First-principles data

Mg2Ir5CoB2 (No. 127) by PBE → E_form -0.37 eV/atom